orthorhombic PtGe3Ni2Si3 (space group No. 38), at p = 8 GPa by DFT (r2SCAN) -> volume 14.0 Å³/atom
trigonal ZrTaSe4 (space group No. 164) by DFT-LDA (remark: doubtful: it includes the strain energy of another functional's geometry) -> formation energy -1.04 eV/atom
trigonal Ni2Ag2In5Bi (space group No. 156), +1.5% (0001) biaxial strain by DFT (r2SCAN) -> volume 21.4 Å³/atom
monoclinic HfZr2PdNi3Sb4 (space group No. 6) by hybrid DFT (HSE06) (remark: doubtful: it includes the strain energy of another functional's geometry) -> formation energy -0.70 eV/atom
monoclinic Zn4S2SeTe (space group No. 6) by DFT-LDA (remark: doubtful: it includes the strain energy of another functional's geometry) -> formation energy -0.58 eV/atom
rhombohedral Na2InBiCl6 (space group No. 146) by DFT (PBEsol) -> calculated band gap 2.65 eV
cubic YGaCl6 (space group No. 225) by AM05 -> formation energy -1.53 eV/atom
HfPt2Al (space group Fm-3m) by r2SCAN+SOC -> formation energy -1.04 eV/atom
KRbCd2Ru2Cl12 (space group C2) by DFT (r2SCAN) -> net magnetic moment 0.11 μB/atom
orthorhombic In4SeS (space group No. 38), +1.5% (001) biaxial strain by r2SCAN+SOC -> density of states within about 0.2 eV of the Fermi level 0.208 states/eV per atom
tetragonal La4BiS7 (space group No. 115), at p = 1 GPa by DFT (PBEsol) -> density of states within about 0.4 eV of the Fermi level 0.218 states/eV per atom
cubic TiVFeCo (space group No. 216), +0.8% (001) biaxial strain by PBEsol+DMFT -> largest lasting moment of a d shell in the paramagnet 0.705 μB, largest instantaneous moment of a d shell 1.962 μB, mass enhancement of the quasiparticles 1.965
monoclinic MoAu4 (space group No. 12), -1% (010) biaxial strain by DFT (PBEsol) -> density of states within about 0.4 eV of the Fermi level 0.827 states/eV per atom, largest spin moment on one atom 1.210 μB, energy relative to the unstrained cell 1.450 meV/atom, mean in-plane stress, positive in tension -1.424 GPa
cubic Ba2SrMoO6 (space group No. 225) by DFT-LDA -> lowest optical phonon at the zone centre (negative if imaginary) -151.8 cm⁻¹
tetragonal InAlB2N4 (space group No. 121) by DFT (PBEsol) -> volume 9.0 Å³/atom
InGa3P4 (space group P3m1), -2% biaxial strain in the (10-10) plane by rev-vdW-DF2 -> hole mass (harmonic mean over directions) 0.269 m_e, energy relative to the unstrained cell 9.265 meV/atom, mean in-plane stress, positive in tension -3.391 GPa